First-principles data

1. Al3Sc (scandium trialuminide) (Pm-3m, No. 221), freestanding 1.42 nm (111) film, 6 ML, T = 300 K, I ∥ [10-1], atomic-sphere projection: r2SCAN ballistic conductance projected onto layer 1 from the top (Al + Sc), normalized to the total 18.9 %, ballistic conductance projected onto layer 2 from the top (Al + Sc), normalized to the total 18.6 %, ballistic conductance projected onto layer 3 from the top (Al + Sc), normalized to the total 12.5 %